## monoclinic CdP4 [P21/c, no. 14]
DFT-r2SCAN results
computed Kane energy at the minimum direct band gap: 0.66 eV

## orthorhombic Cs2LiNbSe4 [Fddd, no. 70]
r²SCAN+rVV10 results
computed Kane energy at the minimum direct band gap: 0.16 eV